DFT results

SOGGA gives Ta3Ru4Al in Cmmm a formation enthalpy of -0.47 eV/atom.
LAK gives Ga<sub>2</sub>InP<sub>2</sub>Sb in Cm (remark: doubtful: it includes the strain energy of another functional's geometry) a formation enthalpy of -0.40 eV/atom.
MACE-MPA-0 (machine-learned potential) gives Ba3La4O9 in R3 a formation enthalpy of -3.20 eV/atom.
PBEsol gives Y3Au2Si in P4/mmm a formation enthalpy of -0.77 eV/atom.
LDA gives Ru4PtAl5 in P4/mmm a formation enthalpy of -0.74 eV/atom.
r2SCAN+rVV10 predicts that ordered CuIn<sub>0.5</sub>Ga<sub>0.5</sub>TeSe in Fmm2 has a formation enthalpy of -0.41 eV/atom.
r2SCAN+SOC predicts that AuCa<sub>2</sub>Ga<sub>3</sub> in Cm has a formation enthalpy of -0.69 eV/atom.
LDA gives Ca<sub>2</sub>CuIn in P4/mmm (remark: doubtful: it includes the strain energy of another functional's geometry) a formation enthalpy of -0.26 eV/atom.
SevenNet-0 (machine-learned potential) predicts that CdMg<sub>2</sub>Pd<sub>9</sub> in P-3m1 has a formation enthalpy of -0.41 eV/atom.
MACE-MPA-0 (machine-learned potential) gives TiNb2Ru5Al2 in P4/mmm a formation enthalpy of -0.56 eV/atom.
LAK gives Al<sub>2</sub>GaNP<sub>2</sub> in Imm2 a formation enthalpy of -0.62 eV/atom.
PBEsol predicts that As<sub>2</sub>CuIn<sub>3</sub>S<sub>2</sub> in P-4m2 has a formation enthalpy of -0.33 eV/atom.
PBEsol predicts that CGaOSc in R-3m has a formation enthalpy of -1.44 eV/atom.
MACE-MPA-0 (machine-learned potential) predicts that defect stannite zinc gallium selenide in I-42m has a formation enthalpy of -0.65 eV/atom.
HSE06 gives B<sub>2</sub>BaHfO<sub>6</sub> in R-3 a formation enthalpy of -3.15 eV/atom.
rev-vdW-DF2 predicts that Ag<sub>5</sub>Ba<sub>2</sub>BiS<sub>3</sub>Se<sub>3</sub> in Cm (remark: doubtful: it includes the strain energy of another functional's geometry) has a formation enthalpy of -0.77 eV/atom.
LDA predicts that CoCu<sub>4</sub>FeTa<sub>2</sub> in Cmmm (remark: doubtful: it includes the strain energy of another functional's geometry) has a formation enthalpy of -0.03 eV/atom.
PBEsol gives AuCu<sub>3</sub>InSn in P3m1 a formation enthalpy of 0.04 eV/atom.
optB86b-vdW predicts that BIn<sub>4</sub>Sb<sub>5</sub> in R3m (remark: doubtful: it includes the strain energy of another functional's geometry) has a formation enthalpy of 0.20 eV/atom.
HSE06 predicts that BaCa<sub>2</sub>La in P4/mmm (remark: doubtful: it includes the strain energy of another functional's geometry) has a formation enthalpy of 0.08 eV/atom.
PBEsol predicts that Ti3InC in Cmmm has a formation enthalpy of -0.56 eV/atom.
LDA gives ordered Cd<sub>0.25</sub>Hg<sub>0.75</sub>Se<sub>0.5</sub>S<sub>0.25</sub>Te<sub>0.25</sub> in Cm (remark: doubtful: it includes the strain energy of another functional's geometry) a formation enthalpy of -0.27 eV/atom.
LDA predicts that Sr2Ta2O7 in C2/m has a formation enthalpy of -3.39 eV/atom.
rSCAN gives ordered Hg<sub>0.5</sub>Mg<sub>0.5</sub>S<sub>0.25</sub>Te<sub>0.5</sub>Se<sub>0.25</sub> in Amm2 a formation enthalpy of -0.72 eV/atom.